Rh2FeGa (space group Fm-3m) | r2SCAN meta-GGA | mean Bader effective charge Q_B of Rh: -0.66 e | mean Bader effective charge Q_B of Fe: 0.75 e | mean Bader effective charge Q_B of Ga: 0.56 e
K(NH3)2Cl (space group C2/c) | r2SCAN+rVV10 | mean Bader effective charge Q_B of K: 0.86 e | mean Bader effective charge Q_B of N: -1.18 e | mean Bader effective charge Q_B of H: 0.39 e | mean Bader effective charge Q_B of Cl: -0.82 e
ErSi₂ (space group Cmcm, no. 63) | r2SCAN meta-GGA | mean Bader effective charge Q_B of Er: 1.52 e | mean Bader effective charge Q_B of Si: -0.76 e
CdMnPa₂O₈ (space group C2, no. 5) | r2SCAN meta-GGA | mean Bader effective charge Q_B of Cd: 1.38 e | mean Bader effective charge Q_B of Mn: 1.97 e | mean Bader effective charge Q_B of Pa: 3.01 e | mean Bader effective charge Q_B of O: -1.17 e